{"compound": "cubic Cu3SrGe4O12", "space_group": "Im-3", "system": "at the lattice parameters of SrCu3Sn4O12", "method": "MACE-MPA-0 (machine-learned potential)", "bulk modulus [GPa]": 81}
{"compound": "trigonal Ca2SeF2", "space_group": "P-3m1", "method": "HSE06", "bulk modulus [GPa]": 62}
{"compound": "orthorhombic Rb2GeSb2", "space_group": "Ibam", "method": "SevenNet-0+D3(BJ) (machine-learned potential)", "bulk modulus [GPa]": 13}
{"compound": "trigonal ordered In0.25Ga0.75Sb0.25As0.75", "space_group": "P3m1", "method": "PET-OMat-S (machine-learned potential)", "bulk modulus [GPa]": 51}
{"compound": "monoclinic ThK4Se4", "space_group": "C2/m", "method": "r2SCAN", "bulk modulus [GPa]": 20}
{"compound": "LaIrGe2", "space_group": "Cmcm", "method": "PBEsol", "bulk modulus [GPa]": 117}
{"compound": "hexagonal AlPdTi", "space_group": "P63/mmc", "method": "optB88-vdW", "bulk modulus [GPa]": 140}
{"compound": "cubic Mo3V", "space_group": "Fm-3m", "method": "SevenNet-0 (machine-learned potential)", "bulk modulus [GPa]": 257}
{"compound": "HfSn2PtS8", "space_group": "C2/m", "method": "PET-OMAD-S (machine-learned potential)", "bulk modulus [GPa]": 38}
{"compound": "TiCoNiCu", "space_group": "Pmmm", "method": "SevenNet-0 (machine-learned potential)", "bulk modulus [GPa]": 161}
{"compound": "trigonal ordered Cd0.75Zn0.25Se0.25Te0.75", "space_group": "P3m1", "method": "PBEsol", "bulk modulus [GPa]": 45}
{"compound": "rhombohedral Sr2SeI2", "space_group": "R-3m", "system": "at the lattice parameters of Sr2TeI2", "method": "rVV10", "bulk modulus [GPa]": 10}
{"compound": "rhombohedral Cd7Se6Te", "space_group": "R3m", "method": "MACE-MPA-0 (machine-learned potential)", "bulk modulus [GPa]": 38}
{"compound": "triclinic GaAuBrI3", "space_group": "P1", "method": "PET-OMat-S+D3(BJ) (machine-learned potential)", "bulk modulus [GPa]": 12}
{"compound": "cubic Al2AgCo", "space_group": "Fm-3m", "method": "PET-OMat-S (machine-learned potential)", "bulk modulus [GPa]": 129}
{"compound": "tetragonal Al5Cu3NiIr", "space_group": "P4mm", "method": "MACE-MPA-0 (machine-learned potential)", "bulk modulus [GPa]": 155}
{"compound": "monoclinic Cu3MgS2TeSe", "space_group": "Pm", "method": "PET-OMat-S (machine-learned potential)", "bulk modulus [GPa]": 61}
{"compound": "Mg2ZrVN4", "space_group": "P2/m", "method": "SevenNet-0 (machine-learned potential)", "bulk modulus [GPa]": 205}
{"compound": "Rb2GeBr4", "space_group": "I4/mmm", "system": "on the lattice of Cs2GeBr4", "method": "PBEsol", "bulk modulus [GPa]": 12}
{"compound": "CoNi7", "space_group": "Fm-3m", "method": "PBEsol", "bulk modulus [GPa]": 230}
{"compound": "triclinic C5H8BrIN2OS", "space_group": "P-1", "method": "SevenNet-l3i5+D3(BJ) (machine-learned potential)", "bulk modulus [GPa]": 13}
{"compound": "cubic IrNaCs2O6", "space_group": "Fm-3m", "method": "PBEsol", "bulk modulus [GPa]": 43}
{"compound": "rhombohedral Sc2Hf5N3", "space_group": "R-3m", "method": "PET-MAD-S 1.6 (machine-learned potential)", "bulk modulus [GPa]": 122}
{"compound": "tetragonal Re3Ta4", "space_group": "I4/mmm", "method": "PET-OMat-S (machine-learned potential)", "bulk modulus [GPa]": 263}